- freestanding (001)-oriented Hf₀.₅Zr₀.₅O₂ thin film 12 cation layers thick, cut from the ferroelectric orthorhombic Pca2_1 phase, c-axis polarization, alternating hafnium and zirconium planes, uptake of 1 OH⁻ per 26 Å² on the positive face and as many H⁺ on the negative face: PBEsol on r²SCAN+rVV10 geometries (remark: not checked against measurements) E_surf (mean of both faces, relative to the crystal and free H2O at 0 K) 1.2 J/m², energy with respect to the bulk monoclinic (P21/c) phase and isolated H₂O at 0 K 220.8 meV per cation, E(parent bulk) − E(monoclinic P21/c bulk) 55.8 meV per cation
- a free-standing (111) film of 5 cation layers cut from monoclinic (P21/c) ZrO2, with 2 × (O replaced by 2 F) on each face per 49 Å² cell: r²SCAN on r²SCAN+rVV10 geometries (remark: not checked against measurements) E_surf (mean of both faces, relative to the crystal and free HF and H2O at 0 K) -0.1 J/m², formation energy relative to bulk monoclinic P21/c and gas-phase HF and H₂O at 0 K -17.7 meV per cation, substitution energy per O replaced with 2 F, relative to the clean slab, with HF as reactant and H₂O as by-product (negative if exothermic) -2.155 eV, magnitude of the vacuum potential step across the slab 0.00 eV